Computed values

Crystal & Case & Method & Remark & Core-level Cl 2p3/2 binding-energy shift (relative to Cl bonded to Ge in gaseous GeCl4) [eV] \\
\hline
H–Si(100)(2×1) with one Si–H bond per dimer atom & Cl atom (bonded to Si of the surface) of reacted GeCl4 (split into Cl3Ge (on Si) and Cl (on Si)), surface coverage 0.85 nm⁻² & HSE06 ΔSCF on r2SCAN+rVV10 geometries & not checked against measurements; other products may be lower & -2.70 \\